At the r2SCAN level, Si at the Σ17 (530)[001] symmetric tilt grain boundary in bcc W (substituting on the most compressed W site, one solute atom per 0.88 nm²) (remark: this method missed its lab check) shows an E_seg relative to a substitutional site in bulk W (negative if bound) of -0.70 eV.